First-principles data

* Li4Mn(BO3)2 (space group No. 58): HSE06 maximum magnetic moment on an individual atom 4.31 Bohr magnetons, magnetic polarization J 0.00 T, min(E_non-FM) − EFM -1 meV per magnetic atom
* potassium strontium zirconium oxide (KSr23Zr4O32) (space group No. 65): r2SCAN0 (remark: the magnetic order is undecided) maximum magnetic moment on an individual atom 0.25 Bohr magnetons, magnetic polarization J 0.01 T
* Ca2FeIrO6 double perovskite: r2SCAN maximum magnetic moment on an individual atom 3.74 Bohr magnetons, magnetic polarization J 0.00 T, min(E_non-FM) − EFM -25 meV per magnetic atom
* yttrium gallium silicide (Y10Ga3Si3) (space group No. 189): r2SCAN+rVV10 maximum magnetic moment on an individual atom 0.05 Bohr magnetons, magnetic polarization J 0.01 T, Fermi-level spin polarization magnitude 10 %